Computed values

Crystal & Symmetry & System & Method & Remark & Result \\
\hline
NiBa3O4 & R-3c & substitutional Ga impurity at the Ni site, 1-in-4 replacement & HSE06 & doubtful & computed maximum gap around the Fermi energy 1.200 eV \\
NbRuO4 & P-421m & (100) surface plane, 9.6 Å slab & r²SCAN & - & density of states within about 0.2 eV of the Fermi energy 0.308 states/eV per atom \\
Zn4Cu3Ag & P4/mmm & - & r²SCAN & - & density of states within about 0.4 eV of the Fermi energy 0.242 states/eV per atom \\
Zn3IrSc4 & P4/mmm & neutral missing Zn atom (site 1 of 3), 32-atom supercell, referenced to the pure elements & PBEsol & - & formation energy 1.50 eV \\
Al4Co8NbTi3 & Pm-3m & - & MACE-MPA-0 (machine-learned potential) & - & heat of formation -0.57 eV per atom \\
In5AgMg4 & P4/mmm & (110) surface plane, 6.8 Å slab & r2SCAN+SOC & doubtful: it includes the strain energy of another functional's geometry & E_surf 0.64 J/m² \\
CdRb2F4 & I4/mmm & (001) surface plane, 13.8 Å slab & sX-LDA & - & computed electronic band gap 6.08 eV \\
VTaO5 & Pnma & substitutional Ru impurity at the Ta site, 1-in-4 replacement & PBEsol & doubtful: the moment doesn't fit the electron count, so bands are partly filled on this k-mesh & computed maximum gap around the Fermi energy 0.630 eV; computed gap between the highest occupied and lowest unoccupied levels 0.000 eV \\
IrSb2 & P21/c & (010) surface plane, 9.8 Å slab & LDA & doubtful: it includes the strain energy of another functional's geometry & E_surf 1.44 J/m² \\
VRh3 & P63/mmc & (0001) surface, 10.7 Å film & r²SCAN & - & average nearest-neighbor distance 2.545 Å; film thickness t from the outermost nuclear positions 8.507 Å; minimum atomic pair distance r_min 2.495 Å \\
PbSrSe2 & R-3m & - & PBEsol & - & incompressibility 49 GPa \\
ordered InP0.25As0.25Sb0.5 & Amm2 & substitutional S impurity at the As site, 1-in-4 replacement & HSE06 & doubtful: it includes the strain energy of another functional's geometry & substitution energy E_sub 0.22 eV \\